Simulation summary

- bare Cu(111) surface, ordered monolayer of the thiol C8H18S (R-SH → RS* + ½ H2, R = octyl), 3.64 × 10¹⁴ molecules/cm², 1 per cell: BEEF-vdW on rev-vdW-DF2 geometries (remark: this kind of calculation missed its lab check; without the metal adatoms that real thiolates bind; such changes were mostly too negative) work function difference (coated minus uncoated) -0.88 eV